reaction Rh(EtCp)(cod)* → Rh(EtCp)* + cod* on Rh(111) precovered with 5.7 CO per nm², 1.57 nm² cell, cod: 1,5-cyclooctadiene
functional: harmonic transition-state theory on optB88-vdW//rev-vdW-DF2
remark: the same calculation in rev-vdW-DF2 missed its lab check on clean surfaces' barriers; the barrier may be too high, as the path starts above the reactants' lowest state; DFT didn't follow the whole path; may be too fast, as any rise to the separated fragments isn't counted
200 °C forward rate constant, log10(k/s⁻¹): -5.6
300 °C forward rate constant, log10(k/s⁻¹): -2.4
400 °C forward rate constant, log10(k/s⁻¹): -0.1

Ge dangling bond (backed by two Si and one Ge) with added OH near the interface of SiO2 on relaxed Si0.25Ge0.75(001), 1.4 Å into the Si0.25Ge0.75 from interface 1
functional: r²SCAN
remark: one site in one model; its depth differs with its charge; this method missed its lab check
relaxed O-H bond length, charge 0: 0.966 Å
harmonic O-H stretch wavenumber, charge state 0: 3681 cm⁻¹
anharmonic O–H stretch-mode frequency at charge state 0: 3460 cm⁻¹
harmonic vibrational frequency of the O-D stretch, charge 0: 2680 cm⁻¹
anharmonic O-D stretch wavenumber at charge state 0: 2563 cm⁻¹

hafnon (hafnium orthosilicate), substitutional B impurity at the Si site, net spin 2 μB at charge +1 and 1 μB at charge 0
functional: r²SCAN
remark: the same atoms are lower as another defect; one charge would lose its carrier to a band; such values missed their lab check
accepting-mode phonon energy ħΩ for charge state +1, along the +1/0 configuration coordinate: 21 meV
relaxation energy in charge state 0, from the equilibrium geometry of charge state +1: 0.75 eV
HR factor, q = 0, starting at the q = +1 geometry: 20
accepting-mode phonon energy ħΩ for charge state 0, along the +1/0 configuration coordinate: 27 meV
PL band width W(0 K) for electron capture by the +1 state: 0.50 eV

non-crystalline Ga2O3, Ga atom (bonded to 4 O; 3.52 Å from the defect) at interstitial H (charge -1; as a hydroxyl; nearest metals Ga at 2.4 Å, Ga at 2.6 Å, Ga at 2.6 Å, Ga at 2.7 Å and Ga at 2.8 Å)
functional: r²SCAN
remark: such values missed their lab check; a learned potential made the glass; metals trap two of the electrons; includes a lasting rearrangement of the glass
⁷¹Ga quadrupolar coupling constant C_Q: -17.8 MHz
quadrupolar asymmetry: 0.10

OH on S's site in free-standing monolayer SnS (puckered)
functional: HSE06
remark: one charge is never the lowest in HSE06 (negative U); such values missed their lab check
donor level (+/0) above Ev: 1.61 eV
donor level (+/0) below Ec: 0.62 eV
vacuum-referenced (+1/0) charge transition level: -3.60 eV
acceptor level (0/−) above Ev: 1.53 eV
acceptor level (0/−) below Ec: 0.71 eV
vacuum-referenced (0/-1) charge transition level: -3.69 eV

clean AlN(10-10), reaction AsH3(g) → AsH2* + H* (dissociative adsorption; AsH2 goes to the Al atom and H to the N atom) at two top atoms that face each other across a trough (bare Al and bare N), 1.23 nm² cell
functional: rev-vdW-DF2//r²SCAN+rVV10
remark: r2SCAN+rVV10 missed its lab check on barriers
barrier height ΔE‡ referenced to the adsorbed reactant state: 0.28 eV
energy of the activated complex with the isolated reactants taken as zero: -0.59 eV
Ea,rev: 1.23 eV

interstitial H atom near the interface of Si3N4 with GaN(1-100), 5.8 Å into the GaN from interface 2, bonded to 1 Ga + 1 N at charge +1, bonded to 3 Ga at charge -1
functional: HSE06
remark: one site in one model; this method missed its lab check
defect transition level (+1/-1) above EV of GaN: 2.79 eV
depth of the (+1/-1) level below the GaN conduction band minimum: 0.42 eV
(+1/-1) charge transition level above the a-Si3N4 VBM: 1.83 eV
energy from the +1/-1 transition level up to the amorphous Si3N4 CBM: 2.62 eV

Si0.5Ge0.5(100)-(2×1) bearing one H on each dimer atom, following adsorption of 3.3 HCl per square nanometre, reaction HCl(g) → HCl(surface, split or whole), 1.23 nm² cell
functional: r²SCAN+rVV10
remark: this method missed its lab check on metals; a rebuilt layer, which a real surface needn't reach; one random arrangement of the alloy
mean reaction energy between zero coverage and this coverage: -0.92 eV
ΔEr averaged over the coverage interval starting at 2.4 nm⁻² and ending at this coverage: -0.73 eV

BN [F-43m], recoiling B atom, bonded to 4 N, 184-atom cell at 0 K, kicked along [-1 1 0.2], 43° from pointing at a bonded neighbour, on a line that passes 0.3 Å from the B atom 2.5 Å ahead
functional: r²SCAN molecular dynamics
peak displacement of the struck atom (29.7 eV recoil): 3.35 Å
peak displacement of the struck atom (32.6 eV recoil): 3.44 Å
peak displacement of the struck atom (35.7 eV recoil): 3.51 Å
peak displacement of the struck atom (42.8 eV recoil): 3.61 Å
peak displacement of the struck atom (51.4 eV recoil): 3.73 Å
peak displacement of the struck atom (61.6 eV recoil): 3.75 Å

bare m-HfO2(-111) surface, surface O atom (bonded to H and 2 Hf; 0.1 Å above the adsorbate-free surface's top heavy atom) beside reacted H2Se (split into HSe (on Hf) and H (on O)), coverage 0.76 per nm²
functional: r²SCAN+rVV10
remark: other products may be lower
bond length d(O-H): 0.96 Å
shortest O–Hf bond length: 2.17 Å
largest bond length d(O–Hf): 2.18 Å

amorphous Ga-Zn-O with Ga:Zn = 1:2, O atom (bonded to 3 Ga and 1 Zn; 2.91 Å from the defect) at an O vacancy (charge +2; the missing O was bonded to 2 Ga and 1 Zn; nearest metals Zn at 2.8 Å, Ga at 2.9 Å, Ga at 3.0 Å, Zn at 3.0 Å and Ga at 3.3 Å)
functional: r²SCAN
remark: not checked against measurements; a learned potential made the glass; includes a lasting rearrangement of the glass; without the cell's charged background, about 0.2 eV higher per unit of positive charge; with the core hole its sign may differ
O 1s XPS binding energy shift (initial-state approximation) referenced to the mean of all O sites in the defect-free film: 1.07 eV
O 1s binding energy shift without final-state effects, relative to the same atom in the absence of the defect: 0.29 eV

SnS-structured monolayer PbSnSeTe with Sn and Te uppermost and Pb and Se lowermost, uniform polarization reversal at fixed lattice, s is the path length over all atoms
functional: r²SCAN+rVV10
remark: not checked against measurements
energy difference ΔE from the initial state, evaluated at s = 0.04 Å: 0.2 meV per 4-atom cell
energy difference ΔE from the initial state, evaluated at s = 0.09 Å: 1.0 meV per 4-atom cell
energy difference ΔE from the initial state, evaluated at s = 0.13 Å: 1.4 meV per 4-atom cell
energy difference ΔE from the initial state, evaluated at s = 0.17 Å: 1.5 meV per 4-atom cell
energy difference ΔE from the initial state, evaluated at s = 0.21 Å: 1.5 meV per 4-atom cell
energy difference ΔE from the initial state, evaluated at s = 0.27 Å: 1.4 meV per 4-atom cell